DFT results

gas-phase dissociative ionization e⁻ + Zn(CH2SiMe3)Cl → Zn(CH2SiMe3) + Cl⁺ + 2 e⁻ by r2SCAN-D4//ωB97X-D3(BJ) (remark: not checked against measurements) → thermochemical threshold energy at 0 K 17.67 eV
(001)-oriented ferroelectric Hf0.5Zr0.5O2 film (Pca2_1) sandwiched between short-circuited NbN(001) electrodes, 8 cation layers, ordered alloy, rock-salt NbN strained to match the film, abrupt interfaces, single domain, polarization referenced to cubic fluorite by PBEsol on r2SCAN+rVV10 geometries (remark: the same calculation in HSE06 missed its lab check; the electrode is strained by up to 6.6%; the film became distorted at an interface) → electron barrier (interface that the polarization points away from) 1.83 eV, electron barrier (interface that the polarization points toward) 1.10 eV, hole barrier (interface that the polarization points away from) 2.20 eV, hole barrier (interface that the polarization points toward) 2.93 eV